First-principles data

Compound & Space group & Functional & Formation energy per atom [eV per atom] \\
\hline
rubidium tungsten sulfide (Rb2WS4) & #62 & r²SCAN+rVV10 & -1.17 \\